At the WC level, orthorhombic TiAg (space group Pmma) shows a N(E) within ~0.2 eV of EF of 0.939 states/eV per atom, an average electron speed at the Fermi level of 3.049 10⁵ m/s, an electron spin polarization in an energy window around EF of 11.90 % and a maximum spin magnetic moment on a single atom of 0.770 μ_B. At the DFT-LDA level, rhombohedral Nb2AuC (space group R-3m) ((10-10)-plane biaxial strain: +0.5%) shows a N(E) within ~0.2 eV of EF of 0.478 states/eV per atom, an average electron speed at the Fermi level of 4.917 10⁵ m/s, a ΔE vs. the undeformed cell of 0.826 meV per atom and a direction-averaged in-plane stress σip (positive for tension) of 1.889 GPa. According to SG4, tetragonal LiNi2P2 (space group I4/mmm) ((001)-plane biaxial strain: +3%) has a N(E) within ~0.2 eV of EF of 0.494 states/eV per atom, a ΔE vs. the undeformed cell of 12.94 meV per atom and a direction-averaged in-plane stress σip (positive for tension) of 5.484 GPa. According to DFT-LDA, orthorhombic TiNiAl4 (space group Amm2) has a N(E) within ~0.2 eV of EF of 0.539 states/eV per atom. At the PBEsol+SOC level, orthorhombic TiFe2Co2Au (space group Imm2) (remark: doubtful) shows a N(E) within ~0.2 eV of EF of 0.796 states/eV per atom, a maximum spin magnetic moment on a single atom of 2.297 μ_B and a maximum absolute site-resolved orbital moment m_orb of 0.051 μ_B. At the r2SCAN meta-GGA level, orthorhombic RuTiCN (space group Amm2) shows a N(E) within ~0.2 eV of EF of 0.624 states/eV per atom. At the r2SCAN meta-GGA level, La3NiAg2 (space group P4/mmm) shows a N(E) within ~0.2 eV of EF of 0.936 states/eV per atom, a G_VRH of 7.89 GPa, a Young's modulus (Voigt–Reuss–Hill average) of 22.63 GPa, an elastic modulus C11 of 74.28 GPa, an elastic modulus C12 of 44.26 GPa and an elastic modulus C13 of 50.66 GPa. According to AM05, TaCo2B2 (space group I4/mmm) (-2.25% biaxial strain in the (110) plane, other dimensions held) has a N(E) within ~0.2 eV of EF of 0.553 states/eV per atom, a ΔE vs. the undeformed cell of 25.53 meV per atom and a direction-averaged in-plane stress σip (positive for tension) of -20.35 GPa.